DFT results

Task: estimate the ωB97X-D3(BJ) result for gaseous Hf(NMe2)3(SMe)⁺ (doublet, cation of: tris(dimethylamido)(methanethiolato)hafnium).
Answer: maximum spin population on an individual dimethylamide ligand from Hirshfeld analysis 0.92 and Hirshfeld spin population on the thiomethoxide ligand 0.01